Calculated properties

tetragonal Al$_{3}$OsReSi in #123 was studied in r2SCAN, where its calculated least direct gap equals 0.98 eV.
Within HSEsol, CsBiTe2 in R-3m is found to have a calculated least direct gap of 1.84 eV, a density of 6.31 g/cm³ and an energy above competing phases of -19 meV/atom.